DFT (LDA) run on monoclinic TaW2Ru in C2/m finished: V/N = 15.3 Å^3/atom
MS1 run on tetragonal ScAl5N6 in P-4m2, under biaxial strain of +1.6% in the (110) plane finished: V/N = 11.3 Å^3/atom
DFT (PBEsol) run on rhombohedral LiRuSb2O6 in R3 finished: V/N = 12.1 Å^3/atom
DFT (r2SCAN) run on YMn2Ga2C in P4/mmm, -3% uniaxial strain along [100] finished: V/N = 14.7 Å^3/atom
DFT (PBEsol) run on triclinic AgZnAlTe3 in P1 finished: V/N = 29.3 Å^3/atom
optB88-vdW run on rhombohedral ordered InP0.6Sb0.4 in R3m finished: V/N = 30.7 Å^3/atom
PET-MAD-S 1.6 (machine-learned potential) run on rhombohedral Sr4SnS5 in R-3m finished: V/N = 27.2 Å^3/atom
DFT (LDA) run on W8Al3B in P422 finished: V/N = 14.2 Å^3/atom